Relaxed structures from a DFT study of the etch step *Co + *F → CoF(g) (the Co is an adatom, and takes F from the terrace) on Co(0001) with 1.2 F per nm² on its terrace

They can include metastable forms and reference structures, such as a clean host or a free molecule. Learned potentials proposed many of the starting structures, and made any amorphous part.

A slab (Co65F, net moment 117.8 μB), relaxed in r2SCAN+rVV10 with the first 32 atoms held:
66
Lattice="9.8533 0 0 -4.9267 8.5332 0 0 0 20" pbc="T T F"
Co 0 1.422 6
Co 2.463 1.422 6
Co 4.927 1.422 6
Co 7.39 1.422 6
Co -1.232 3.555 6
Co 1.232 3.555 6
Co 3.695 3.555 6
Co 6.158 3.555 6
Co -2.463 5.689 6
Co 0 5.689 6
Co 2.463 5.689 6
Co 4.927 5.689 6
Co -3.695 7.822 6
Co -1.232 7.822 6
Co 1.232 7.822 6
Co 3.695 7.822 6
Co 1.232 0.711 8.001
Co 3.695 0.711 8.001
Co 6.158 0.711 8.001
Co 8.622 0.711 8.001
Co 0 2.844 8.001
Co 2.463 2.844 8.001
Co 4.927 2.844 8.001
Co 7.39 2.844 8.001
Co -1.232 4.978 8.001
Co 1.232 4.978 8.001
Co 3.695 4.978 8.001
Co 6.158 4.978 8.001
Co -2.463 7.111 8.001
Co 0 7.111 8.001
Co 2.463 7.111 8.001
Co 4.927 7.111 8.001
Co 2.445 1.411 10.043
Co -1.242 3.564 10.035
Co 3.697 3.562 10.05
Co 2.467 5.687 10.046
Co -1.237 7.826 10.044
Co 1.228 7.824 10.046
Co 0.005 1.416 10.112
Co 4.92 1.429 10.054
Co 7.4 1.421 10.052
Co 1.229 3.56 10.058
Co 6.15 3.556 10.052
Co -2.471 5.69 10.056
Co -0.01 5.689 10.063
Co 4.919 5.704 10.064
Co -3.7 7.829 10.122
Co 3.694 7.828 10.101
Co 3.686 0.71 11.969
Co 6.163 0.716 11.966
Co 2.497 2.81 11.984
Co 4.93 2.843 11.983
Co 7.383 2.834 11.968
Co -0.056 2.879 11.98
Co -1.222 4.971 12.008
Co 1.235 5.014 12.014
Co 3.677 4.969 12.001
Co 6.146 4.982 11.972
Co -2.422 7.089 11.975
Co -0.005 7.126 11.977
Co 2.422 7.095 11.96
Co 8.609 0.711 12.09
Co 4.931 7.104 12.078
Co 1.238 0.757 12.174
F 4.897 8.477 13.566
Co 1.245 3.508 13.718

A slab (Co65F, net moment 117.9 μB), relaxed in r2SCAN+rVV10 with the first 32 atoms held:
66
Lattice="9.8533 0 0 -4.9267 8.5332 0 0 0 20" pbc="T T F"
Co 0 1.422 6
Co 2.463 1.422 6
Co 4.927 1.422 6
Co 7.39 1.422 6
Co -1.232 3.555 6
Co 1.232 3.555 6
Co 3.695 3.555 6
Co 6.158 3.555 6
Co -2.463 5.689 6
Co 0 5.689 6
Co 2.463 5.689 6
Co 4.927 5.689 6
Co -3.695 7.822 6
Co -1.232 7.822 6
Co 1.232 7.822 6
Co 3.695 7.822 6
Co 1.232 0.711 8.001
Co 3.695 0.711 8.001
Co 6.158 0.711 8.001
Co 8.622 0.711 8.001
Co 0 2.844 8.001
Co 2.463 2.844 8.001
Co 4.927 2.844 8.001
Co 7.39 2.844 8.001
Co -1.232 4.978 8.001
Co 1.232 4.978 8.001
Co 3.695 4.978 8.001
Co 6.158 4.978 8.001
Co -2.463 7.111 8.001
Co 0 7.111 8.001
Co 2.463 7.111 8.001
Co 4.927 7.111 8.001
Co -0.01 1.422 10.046
Co 1.228 3.554 10.031
Co -3.703 7.819 10.046
Co -1.239 7.827 10.031
Co 2.458 1.424 10.065
Co 4.928 1.42 10.054
Co 7.381 1.436 10.061
Co -1.235 3.566 10.118
Co 3.691 3.564 10.054
Co 6.16 3.56 10.106
Co -2.459 5.686 10.117
Co -0.014 5.685 10.056
Co 2.462 5.697 10.059
Co 4.93 5.679 10.061
Co 1.234 7.823 10.059
Co 3.691 7.824 10.051
Co 1.22 0.707 11.975
Co 3.695 0.716 11.981
Co 6.161 0.708 12.002
Co 8.607 0.719 11.975
Co 0.037 2.814 11.971
Co 2.464 2.846 11.98
Co 4.884 2.822 11.967
Co 1.22 4.929 11.984
Co 3.691 4.985 12
Co -0.052 7.13 11.985
Co 2.485 7.127 12.021
Co 4.923 7.099 11.974
Co -2.474 7.162 11.97
Co 7.397 2.84 12.089
Co 6.154 4.991 12.085
Co -1.206 4.994 12.158
F 7.348 4.251 13.565
Co 1.155 6.359 13.741

A slab (Co65F, net moment 117.8 μB), relaxed in r2SCAN+rVV10 with the first 32 atoms held:
66
Lattice="9.8533 0 0 -4.9267 8.5332 0 0 0 20" pbc="T T F"
Co 0 1.422 6
Co 2.463 1.422 6
Co 4.927 1.422 6
Co 7.39 1.422 6
Co -1.232 3.555 6
Co 1.232 3.555 6
Co 3.695 3.555 6
Co 6.158 3.555 6
Co -2.463 5.689 6
Co 0 5.689 6
Co 2.463 5.689 6
Co 4.927 5.689 6
Co -3.695 7.822 6
Co -1.232 7.822 6
Co 1.232 7.822 6
Co 3.695 7.822 6
Co 1.232 0.711 8.001
Co 3.695 0.711 8.001
Co 6.158 0.711 8.001
Co 8.622 0.711 8.001
Co 0 2.844 8.001
Co 2.463 2.844 8.001
Co 4.927 2.844 8.001
Co 7.39 2.844 8.001
Co -1.232 4.978 8.001
Co 1.232 4.978 8.001
Co 3.695 4.978 8.001
Co 6.158 4.978 8.001
Co -2.463 7.111 8.001
Co 0 7.111 8.001
Co 2.463 7.111 8.001
Co 4.927 7.111 8.001
Co 2.463 1.422 10.044
Co 4.927 5.689 10.044
Co -0.013 1.423 10.069
Co 4.928 1.419 10.071
Co 7.382 1.426 10.1
Co -1.247 3.55 10.069
Co 1.223 3.565 10.052
Co 3.687 3.559 10.071
Co 6.161 3.555 10.07
Co -2.469 5.693 10.066
Co -0.003 5.69 10.063
Co 2.451 5.691 10.051
Co -3.696 7.823 10.052
Co -1.239 7.825 10.066
Co 1.229 7.837 10.069
Co 3.688 7.832 10.068
Co 1.227 0.706 11.969
Co 3.687 0.734 12.002
Co 2.421 2.811 12.004
Co 4.926 2.844 12
Co 0.019 2.863 11.969
Co -1.233 4.981 11.977
Co 1.244 4.971 12.019
Co 3.702 5.031 12.003
Co 6.134 4.971 12.003
Co -2.466 7.112 11.985
Co -0.004 7.109 11.977
Co 2.457 7.085 11.968
Co 4.928 7.117 11.968
Co 6.118 0.683 12.062
Co 8.664 0.686 12.052
Co 7.394 2.893 12.062
F 7.404 1.413 13.467
Co 3.652 3.584 13.727

A molecule (CoF, net moment 2 μB), relaxed in r2SCAN+rVV10:
2
CoF
Co -0.752 -0.339 -0.252
F 0.752 0.339 0.252

A slab (Co65F, net moment 117.2 μB), relaxed in r2SCAN+rVV10 with the first 32 atoms held:
66
Lattice="9.8533 0 0 -4.9267 8.5332 0 0 0 20" pbc="T T F"
Co 0 1.422 6
Co 2.463 1.422 6
Co 4.927 1.422 6
Co 7.39 1.422 6
Co -1.232 3.555 6
Co 1.232 3.555 6
Co 3.695 3.555 6
Co 6.158 3.555 6
Co -2.463 5.689 6
Co 0 5.689 6
Co 2.463 5.689 6
Co 4.927 5.689 6
Co -3.695 7.822 6
Co -1.232 7.822 6
Co 1.232 7.822 6
Co 3.695 7.822 6
Co 1.232 0.711 8.001
Co 3.695 0.711 8.001
Co 6.158 0.711 8.001
Co 8.622 0.711 8.001
Co 0 2.844 8.001
Co 2.463 2.844 8.001
Co 4.927 2.844 8.001
Co 7.39 2.844 8.001
Co -1.232 4.978 8.001
Co 1.232 4.978 8.001
Co 3.695 4.978 8.001
Co 6.158 4.978 8.001
Co -2.463 7.111 8.001
Co 0 7.111 8.001
Co 2.463 7.111 8.001
Co 4.927 7.111 8.001
Co -0.002 1.424 10.061
Co 2.459 1.425 10.072
Co 4.922 1.424 10.061
Co 7.386 1.421 10.064
Co -1.232 3.559 10.064
Co 1.231 3.551 10.057
Co 3.688 3.55 10.056
Co 6.151 3.559 10.064
Co -2.467 5.692 10.061
Co -0.008 5.697 10.056
Co 2.459 5.691 10.084
Co 4.927 5.698 10.056
Co -3.699 7.824 10.073
Co -1.235 7.824 10.072
Co 1.22 7.825 10.056
Co 3.698 7.825 10.057
Co 1.23 0.712 11.988
Co 3.691 0.712 11.988
Co 6.154 0.719 11.985
Co 8.621 0.719 11.985
Co -0.008 2.841 11.985
Co 4.929 2.841 11.985
Co 7.387 2.846 11.983
Co 2.46 2.872 12.009
Co -1.241 4.977 11.985
Co 1.199 4.963 12.009
Co 3.723 4.961 12.006
Co 6.162 4.978 11.985
Co -2.467 7.114 11.988
Co 0.02 7.1 12.007
Co 2.46 7.146 12.008
Co 4.901 7.1 12.009
Co 2.466 5.688 13.787
F 2.471 5.685 15.525

A slab (Co65F, net moment 117.3 μB), relaxed in r2SCAN+rVV10 with the first 32 atoms held:
66
Lattice="9.8533 0 0 -4.9267 8.5332 0 0 0 20" pbc="T T F"
Co 0 1.422 6
Co 2.463 1.422 6
Co 4.927 1.422 6
Co 7.39 1.422 6
Co -1.232 3.555 6
Co 1.232 3.555 6
Co 3.695 3.555 6
Co 6.158 3.555 6
Co -2.463 5.689 6
Co 0 5.689 6
Co 2.463 5.689 6
Co 4.927 5.689 6
Co -3.695 7.822 6
Co -1.232 7.822 6
Co 1.232 7.822 6
Co 3.695 7.822 6
Co 1.232 0.711 8.001
Co 3.695 0.711 8.001
Co 6.158 0.711 8.001
Co 8.622 0.711 8.001
Co 0 2.844 8.001
Co 2.463 2.844 8.001
Co 4.927 2.844 8.001
Co 7.39 2.844 8.001
Co -1.232 4.978 8.001
Co 1.232 4.978 8.001
Co 3.695 4.978 8.001
Co 6.158 4.978 8.001
Co -2.463 7.111 8.001
Co 0 7.111 8.001
Co 2.463 7.111 8.001
Co 4.927 7.111 8.001
Co -0.004 1.429 10.071
Co 2.459 1.416 10.052
Co 4.922 1.429 10.071
Co 7.386 1.424 10.057
Co -1.232 3.556 10.071
Co 1.228 3.558 10.066
Co 3.69 3.558 10.066
Co 6.15 3.556 10.071
Co -2.468 5.689 10.061
Co -0.012 5.695 10.053
Co 2.459 5.691 10.066
Co 4.929 5.695 10.053
Co -3.701 7.825 10.061
Co -1.234 7.825 10.061
Co 1.231 7.822 10.071
Co 3.688 7.822 10.071
Co 1.226 0.709 11.987
Co 3.694 0.71 11.987
Co 6.156 0.713 11.984
Co 8.619 0.713 11.984
Co 2.461 2.812 11.999
Co 7.387 2.846 11.984
Co 0.007 2.851 12.022
Co 4.914 2.852 12.021
Co -1.239 4.979 11.986
Co 1.2 4.996 12
Co 3.72 4.996 12
Co 6.159 4.979 11.987
Co -2.467 7.113 11.98
Co -0.005 7.116 11.987
Co 2.46 7.102 12.021
Co 4.925 7.117 11.987
Co 2.46 4.263 13.79
F 2.456 4.259 15.523

A slab (Co65F, net moment 117.5 μB), relaxed in r2SCAN+rVV10 with the first 32 atoms held:
66
Lattice="9.8533 0 0 -4.9267 8.5332 0 0 0 20" pbc="T T F"
Co 0 1.422 6
Co 2.463 1.422 6
Co 4.927 1.422 6
Co 7.39 1.422 6
Co -1.232 3.555 6
Co 1.232 3.555 6
Co 3.695 3.555 6
Co 6.158 3.555 6
Co -2.463 5.689 6
Co 0 5.689 6
Co 2.463 5.689 6
Co 4.927 5.689 6
Co -3.695 7.822 6
Co -1.232 7.822 6
Co 1.232 7.822 6
Co 3.695 7.822 6
Co 1.232 0.711 8.001
Co 3.695 0.711 8.001
Co 6.158 0.711 8.001
Co 8.622 0.711 8.001
Co 0 2.844 8.001
Co 2.463 2.844 8.001
Co 4.927 2.844 8.001
Co 7.39 2.844 8.001
Co -1.232 4.978 8.001
Co 1.232 4.978 8.001
Co 3.695 4.978 8.001
Co 6.158 4.978 8.001
Co -2.463 7.111 8.001
Co 0 7.111 8.001
Co 2.463 7.111 8.001
Co 4.927 7.111 8.001
Co -0.028 5.703 10.017
Co 4.945 5.703 10.017
Co -0.013 1.422 10.063
Co 2.459 1.437 10.097
Co 4.93 1.422 10.063
Co 7.386 1.424 10.057
Co 1.24 3.538 10.051
Co 3.678 3.538 10.051
Co -1.234 3.559 10.067
Co 6.152 3.559 10.067
Co -2.468 5.699 10.06
Co 2.459 5.709 10.07
Co -3.7 7.841 10.058
Co -1.234 7.841 10.058
Co 1.25 7.805 10.105
Co 3.668 7.805 10.106
Co 1.134 4.97 11.912
Co 3.787 4.97 11.912
Co 1.226 0.728 11.999
Co 3.693 0.729 11.998
Co 6.15 0.712 11.983
Co 8.624 0.713 11.984
Co 0 2.842 12.004
Co 4.92 2.842 12.003
Co 7.387 2.838 11.986
Co -1.254 4.973 11.981
Co 6.174 4.973 11.982
Co -2.467 7.123 11.98
Co -0.023 7.112 11.977
Co 4.942 7.113 11.978
Co 2.459 2.896 12.131
Co 2.459 7.09 12.227
Co 2.462 4.97 13.7
F 2.458 6.706 14.341
